{"compound": "thermal ALD of Ir on Ir(111) from IrH(PF3)4, then O2, then H2", "system": "doses: 10 Pa for 2 s then 100 Pa for 10 s then 100 Pa for 10 s, with 5 s purges", "method": "a mean-field microkinetic model on r2SCAN+rVV10//rev-vdW-DF2 (worse than guessing on published processes)", "remark": "this model missed its lab check", "T_low of the atomic layer deposition window, scanned from 50 to 400 °C [°C]": 50, "maximum deposition temperature within the ALD window, scanned from 50 to 400 °C [°C]": 125}
{"compound": "molybdenum", "space_group": "Im-3m, cubic", "system": "interstitial F (F(i)) diffusion, exposed to HF and H2 at 1 bar each, extrapolated from infinite dilution, ignoring compound formation", "method": "r2SCAN + harmonic transition-state theory", "remark": "not checked against measurements", "log10 permeability in atoms/(m·s) at 100 °C": -41.9, "log10 permeability in atoms/(m·s) at 400 °C": -15.4, "log10 permeability in atoms/(m·s) at 800 °C": -3.1}
{"compound": "solid In(C5H10NOS)3 (C5H10NOS has SMILES CCN(CC)C(=O)[S-])", "system": "P-1 molecular crystal with 2 formula units in the primitive unit cell", "method": "rev-vdW-DF2", "mean In-O bond length [Å]": 2.321, "mean In-S bond length [Å]": 2.546, "minimum intermolecular O–H distance [Å]": 2.26, "minimum intermolecular S–H distance [Å]": 2.71, "minimum intermolecular C–H distance [Å]": 2.72}
{"compound": "H-covered Si0.75Ge0.25(001)-2×1, strained to the lattice of Si (−1.0%)", "system": "reaction SiH4(g) + H* → SiH3* + H2(g) (exchange with a surface group; the molecule's Si atom gives one of its own H atoms to the leaving group, and takes the surface's) at a surface Si atom, 2.36 nm² cell", "method": "transition-state theory on rev-vdW-DF2//r2SCAN+rVV10", "remark": "not checked against measurements; one random arrangement of the alloy", "log10 of the rate in s⁻¹ per unoccupied site for gas-phase reactant at 1 Torr crossing the barrier at 400 °C": -10.6, "log10 of the rate in s⁻¹ per unoccupied site for gas-phase reactant at 1 Torr crossing the barrier at 600 °C": -7.0, "log10 of the rate in s⁻¹ per unoccupied site for gas-phase reactant at 1 Torr crossing the barrier at 800 °C": -4.7, "log10 of the rate in s⁻¹ per unoccupied site for gas-phase reactant at 1 Torr crossing the barrier at 1000 °C": -3.0}
{"compound": "Zn(C2H5)(dmap) adsorbed on Cu(111)", "system": "dmap: 1-dimethylamino-2-propoxide", "method": "detailed balance with unit sticking on r2SCAN+rVV10//rev-vdW-DF2", "remark": "the same calculation in rev-vdW-DF2 missed its lab check on binding energies", "base-10 logarithm of the desorption rate constant in s⁻¹ at 200 °C": -2.7, "base-10 logarithm of the desorption rate constant in s⁻¹ at 300 °C": 0.9, "base-10 logarithm of the desorption rate constant in s⁻¹ at 400 °C": 3.3}
{"compound": "Si(100)-(2×1), with one H on each dimer atom", "system": "Ge atom (in Cl3Ge; bonded to 3 Cl, and to Si of the surface) of reacted GeCl4 (split into Cl3Ge (on Si) and Cl (on Si)), coverage 0.85 per nm²", "method": "HSE06 ΔSCF on r2SCAN+rVV10 geometries", "remark": "its lab check passed, but had no case like this; a 3p hole stands in for the 3d one; other products may be lower", "Ge 3d5/2 XPS binding energy referred to the vacuum level of the surface before adsorption and calibrated to a single measured peak [eV]": 36.13}
{"compound": "electron-induced dipolar dissociation of gaseous RuBr4 into Br⁻ and RuBr3⁺", "method": "B2GP-PLYP-D3(BJ)//ωB97X-D3(BJ)", "remark": "not checked against measurements; a ground state's spin is unsure", "thermodynamic threshold (T = 0 K) [eV]": 8.03}
{"compound": "adsorbate-free W(110)", "system": "C atom (bonded to 3 H and C, and to W of the surface; one of 2 alike) of intact adsorbed acetylacetone (enol), surface coverage 0.88 nm⁻²", "method": "r2SCAN+rVV10", "shortest C–H bond length [Å]": 1.09, "maximum C–H bond length [Å]": 1.14, "C–C bond length [Å]": 1.50, "d(C–W_surf) [Å]": 2.71, "height h above the top non-H atom of the adsorbate-free slab [Å]": 2.7}
{"compound": "Cu2O(100) with 5.6 bridging OH per nm² (a model of copper's native oxide)", "system": "reaction [C5H7O2]* + Ru(tmm)(CO)3 → [C5H7O2]Ru(tmm)(CO)2* + CO (Ru(tmm)(CO)3 = tricarbonyl(trimethylenemethane)ruthenium) at a full inhibitor layer of acetylacetone (enol) (bound by Hacac + OH* → C5H7O2* + H2O; 2.8 per nm²), 1.43 nm² cell", "method": "rev-vdW-DF2//r2SCAN+rVV10", "remark": "not checked against measurements", "ΔEr for forming the adsorbed products from the non-interacting reactants [eV]": 1.07}
{"compound": "monoclinic (P21/c) ZrO2 with La on 12.5% of the cation sites and compensating vacancies on 3.12% of the O sites, with the dopants filling adjacent cation planes in turn, normal to the polar phase's a axis", "system": "unstrained Zr28La4O62 supercell", "method": "r2SCAN+rVV10", "remark": "not checked against measurements", "BH [GPa]": 176, "shear modulus G (VRH) [GPa]": 76}
{"compound": "gas-phase dissociation Mo(cod)(CO)4⁺ → Mo(cod)(CO)3 + CO⁺", "system": "cod: 1,5-cyclooctadiene", "method": "ωB97M-V//ωB97X-D3(BJ)", "remark": "not checked against measurements; far from the other functionals", "ΔE of dissociation at 0 K [eV]": 8.94}
{"compound": "gallium nitride", "system": "H in an interstitial position complexed with a substitutional Zn impurity at the Ga site (H(i)–Zn(Ga)), charge 0, C3v symmetry, local vibrational mode: the highest of 3, mainly a stretch of N-H", "method": "RPBE at r2SCAN's lattice", "harmonic vibrational wavenumber [cm⁻¹]": 3474}
{"compound": "amorphous-phase Ga2O3", "system": "O atom (bonded to 3 Ga; 2.75 Å from the defect) at an O vacancy (charge +2; the missing O was bonded to 3 Ga; nearest metals Ga at 2.1 Å, Ga at 2.1 Å, Ga at 2.3 Å, Ga at 2.7 Å and Ga at 3.1 Å)", "method": "LAK on r2SCAN geometries", "remark": "such values missed their lab check; a learned potential made the glass", "¹⁷O quadrupole coupling C_Q (eQV_zz/h) [MHz]": 5.69}
{"compound": "Si2N2O", "space_group": "Cmc21", "system": "vacancy of Si, net spin 0 μB at charge -2 and 1 μB at charge -3, in a metastable form at charge -3", "method": "HISS", "remark": "a lower electronic state was found; such values missed their lab check", "Franck-Condon photoionization energy for electron release from charge -3 [eV]": 6.07, "vertical photoluminescence energy for hole capture at charge -3 [eV]": 1.36}
{"compound": "fifth transition state in the aqueous cleavage of the Si-N bond of Si(NH2)3-NHSiH3 (a cluster model of silicon nitride) by H2SO4", "system": "3 further explicit waters, etchant at 1 mol/L, its parts already together, associative path; at this point: H transfer", "method": "ωB97M-V/SMD//B3LYP-D4", "WBI of the Si–N bond to the leaving group": 0.55, "IAO net charge q(Si) of the central atom [e]": 1.71, "net atomic charge of the leaving N from IAO population analysis [e]": -1.01}
{"compound": "non-crystalline In-Ga oxide of metal composition In:Ga = 1:5", "system": "O atom (bonded to 3 Ga; 3.22 Å from the defect) at an O vacancy holding one H (charge -1; as H on metal; the missing O was bonded to 1 In and 3 Ga; nearest metals Ga at 1.5 Å, Ga at 2.1 Å, Ga at 2.1 Å, In at 2.3 Å and In at 3.5 Å)", "method": "r2SCAN", "remark": "not checked against measurements; a learned potential made the glass; metals trap two of the electrons, and in HSE06 such forms are almost never as stable as charge +1; without the cell's charged background, about 0.2 eV higher per unit of positive charge; with the core hole its sign may differ", "O 1s binding energy shift in the initial-state approximation, relative to the O mean in the pristine film [eV]": 0.00, "initial-state O 1s core-level binding energy shift relative to the same atom in the defect-free structure [eV]": -0.34}
{"compound": "clean (100) surface of TiN", "system": "tricarbonyl(trimethylenemethane)ruthenium adsorbed on a full inhibitor layer of bis(dimethylamino)dimethylsilane (bound by SiMe2(NMe2)2 → SiC4H12N* + C2H6N*; 1.1 per nm²), 1.78 nm² periodic slab model", "method": "r2SCAN+rVV10", "remark": "not checked against measurements; its electronic state is in doubt", "molecular adsorption energy (negative if bound) [eV]": -0.77}
{"compound": "Rh_5 on one layer of hexagonal BN (h-BN)", "system": "best structure from the search, no reaction with the substrate", "method": "PBEsol", "remark": "the same calculation in r2SCAN+rVV10 missed its lab check", "energy gain per atom on clustering of isolated adatoms (positive if clustering is favourable) [eV]": 2.17, "energy cost of splitting off one atom as an isolated adatom [eV]": 3.02, "energy per atom above the bulk-metal reference [eV]": 2.81, "Eb/n relative to isolated gas-phase atoms (positive = bound) [eV]": 3.86, "splitting energy into 3-atom + 2-atom adsorbed clusters [eV]": 4.72}
{"compound": "vacuum-separated ZrO2 (001) slab containing 4 cation layers and constructed from the monoclinic structure (space group P21/c)", "system": "2 H2O adsorbed on each surface per 27 Å² cell", "method": "r2SCAN on r2SCAN+rVV10 geometries", "remark": "not checked against measurements; sensitive to the arrangement of H", "absolute value of the vacuum-level discontinuity across the film [eV]": 0.00}
{"compound": "monoclinic hafnium oxide", "space_group": "P2_1/c, monoclinic", "system": "O vacancy complexed with a substitutional Mg impurity at the Hf site (VO–MgHf), lowest-energy configuration for each charge state", "method": "r2SCAN", "remark": "its two charges lie on unlike sites or axes; not checked against measurements", "(1−/2−) defect level above the top of the valence band [eV]": 4.24, "linear pressure coefficient of ε(-1/-2) − E_VBM [meV/GPa]": 6, "d[EC − ε(-1/-2)]/dP [meV/GPa]": 0}
{"compound": "a-SiO2 with a surface OH coverage of 4.1 per nm²", "system": "reaction O-H* + Ge2H6 → O-GeH3* + GeH4, in-plane cell area 1.45 nm², pressure of the gas 10 Pa", "method": "transition-state theory on r2SCAN+rVV10", "remark": "this method missed its lab check on sticking probabilities; one patch of a glass that a learned potential made; the slab has a lower form; with estimated vibrations", "log10(net TOF / s⁻¹) at 150 °C, without competing reactions": -19.1, "log10(net TOF / s⁻¹) at 250 °C, without competing reactions": -15.4, "log10(net TOF / s⁻¹) at 350 °C, without competing reactions": -12.9, "log10(net TOF / s⁻¹) at 450 °C, without competing reactions": -11.1}
{"compound": "InGaZnO4", "space_group": "P2/m", "system": "interstitial F next to interstitial F, Ga and Zn ordered in rows, charge -1, spin 1/2, about Cs symmetry, nucleus: O with 2 Ga at 1.91 Å and 1 Zn at 2.24 Å, part of the defect and with the most spin", "method": "DD-PBE0 on HSE06 geometries", "remark": "this charge is never the stable one", "a_iso(¹⁷O) [MHz]": -42.8, "anisotropic part b of the ¹⁷O hyperfine interaction (A∥ = a_iso + 2b) [MHz]": -122, "¹⁷O nuclear quadrupole coupling e²Qq/h [MHz]": -13.9, "N↑ − N↓ in the atom's Voronoi cell [electrons]": 0.802}
{"compound": "gaseous RuFCl", "system": "name: chlorofluororuthenium", "method": "PBE0-D3(BJ)//ωB97X-D3(BJ)", "remark": "not checked against measurements", "vertical ionization energy [eV]": 10.29, "adiabatic ionisation energy [eV]": 10.01, "vertical electron affinity EA_v [eV]": 2.07, "EA_adiab [eV]": 2.14, "VDE of the anion [eV]": 2.25}
{"compound": "wurtzite-structure Al0.75Sc0.25N with 4.17% of its cation sites occupied by Y", "system": "stress-free, Al34Sc12Y2N48 SQS supercell, one configuration, monodomain", "method": "PBEsol", "remark": "not checked against measurements", "stiffness tensor element c11 [GPa]": 296, "stiffness tensor element c12 [GPa]": 144, "stiffness tensor element c13 [GPa]": 127, "stiffness tensor element c33 [GPa]": 216, "stiffness tensor element c44 [GPa]": 94}
{"compound": "amorphous In-Ga-Zn oxide (In:Ga:Zn = 2:1:3)", "system": "O atom (bonded to 2 Ga and 2 Zn; to 1 Ga and 2 Zn without the defect; 2.65 Å from the defect) at interstitial H (charge -1; as H on metal; nearest metals Ga at 1.6 Å, Ga at 2.0 Å, Zn at 2.6 Å, Zn at 3.1 Å and In at 3.3 Å)", "method": "LAK on r2SCAN geometries", "remark": "such values missed their lab check; a learned potential made the glass; usually not the lowest form at this charge", "¹⁷O quadrupole coupling C_Q (eQV_zz/h) [MHz]": 3.31}
{"compound": "gaseous NiCl2(py)", "system": "name: dichloro(pyridine)nickel", "method": "ωB97M-V//ωB97X-D3(BJ)", "contribution of chlorine 3p atomic orbitals to the molecular orbital that loses an electron on vertical ionization [%]": 66, "contribution of nickel 3d atomic orbitals to the molecular orbital that loses an electron on vertical ionization [%]": 33, "rms radius of the orbital vacated by ionization without geometry relaxation [Å]": 2.0}
{"compound": "bimolecular gas-phase exchange RuF5 + SiH2Cl2 → RuClF4 + SiH2ClF", "method": "transition-state theory with Eckart tunneling on r2SCAN-D4//ωB97X-D3(BJ)", "remark": "not checked against measurements; overstated, as the saddle lies below the reactants", "log10 of the high-pressure-limit rate constant (cm³ molecule⁻¹ s⁻¹) at 100 °C": -9.6, "log10 of the high-pressure-limit rate constant (cm³ molecule⁻¹ s⁻¹) at 200 °C": -9.6, "log10 of the high-pressure-limit rate constant (cm³ molecule⁻¹ s⁻¹) at 300 °C": -10.0, "log10 of the high-pressure-limit rate constant (cm³ molecule⁻¹ s⁻¹) at 400 °C": -10.6}
{"compound": "antimony-doped Si3Ge (P-4m2) containing 2.5×10²⁰ cm⁻³ of substitutional Sb_Si (0.694% of that sublattice)", "system": "ordered alloy, periodic array of neutral dopants, site beside 2 Si and 2 Ge, at the undoped r2SCAN lattice, site symmetry mm2, no spin-orbit coupling", "method": "LAK on r2SCAN geometries", "remark": "the same calculation in HSE06 missed its lab check; another form is close in energy, and other methods may prefer it", "calculated energy gap change due to doping, between the band edges of host character [eV]": -0.015}
{"compound": "wurtzite-structure ZnO with 8.33% of its cation sites occupied by Ca", "system": "(0001) film, biaxial strain ε = -2%, one quasi-random cation arrangement in a Zn44Ca4O48 cell", "method": "PBEsol", "remark": "not checked against measurements", "basal-plane static dielectric constant at fixed strain": 9.30, "clamped static relative permittivity along the c axis": 10.15}
{"compound": "gaseous CClI2", "system": "name: chlorodiiodomethyl radical", "method": "ωB97M-V without VV10//ωB97X-D3(BJ)", "remark": "not checked against measurements", "mean static electronic polarizability ⟨α⟩ [Å^3]": 14.4}
{"compound": "the aqueous cleavage of the Si-F bond of Si(OH)F2-F by acid hydrolysis with H3O⁺", "system": "3 further explicit waters, etchant at 1 mol/L, associative path", "method": "ωB97M-V/SMD//B3LYP-D4", "remark": "this method missed its lab check; probably too high, as the hydronium must stay beside the bond", "ΔEel(separated reactants → product complex) [kJ/mol]": -5.3}
{"compound": "zinc oxide", "system": "Zn-vacancy-assisted migration of Zn-site Cu, path: the lowest for long-range travel within one plane, charge -2", "method": "PBEsol", "remark": "not checked against measurements", "barrier height for migration [eV]": 1.03}